compound  space group  case  theory  remark  enthalpy relative to the trigonal prismatic (2H) structure [meV/atom]
niobium sulfide NbS2  P-3m1, no. 164  at 8 GPa  DFT-LDA  doubtful: it includes the strain energy of another functional's geometry  -10.84